Calculated properties

| compound | symmetry | case | method | remark | result |
|---|---|---|---|---|---|
| Li3Ag2AuSc2Ga4O12 | C2/m, No. 12 | - | DFT-r2SCAN | - | magnetic moment per atom 0.00 μB/atom |
| ordered GeTe0.5Se0.5 (10-14) surface | R3m, No. 160 | - | r2SCAN+rVV10 | - | surface energy γ 0.35 J/m² |
| Zn3SnPN5 | P2_1, No. 4 | Al substitutional on Sn | r2SCAN+rVV10, against HSE06's band edges | - | aluminum acceptor depth relative to the valence band edge 0.42 eV; depth of the defect's deepest level from the nearer band edge 0.42 eV |
| Tl13Sb5O2 | P-1 | (001) surface | DFT-r2SCAN | on the second side of (001), nearest to O and Sb | E_ads(dissociated H2O, adjacent fragments, r2SCAN) -0.28 eV |
| LiGdMg14Se16 | I4/mmm, No. 139 | - | HSEsol | the magnetic order is undecided | magnetic moment per atom 0.22 μB/atom |
| LiGa3Te5 | P2_13, No. 198 | - | DFT-HSE06 | - | computed min. direct gap 1.89 eV |
| Y2RhPt5 | P-3m1, No. 164 | - | DFT-r2SCAN | - | density ρ 15.31 g cm⁻³; decomposition energy (negative if stable) 22 meV atom⁻¹; E_coh 6.23 eV atom⁻¹; electronic density of states at the Fermi level N(EF) 0.76 per eV per atom |
| Sc2InO | Cmcm, No. 63 | - | DFT-r2SCAN | - | magnetic moment per atom 0.00 μB/atom |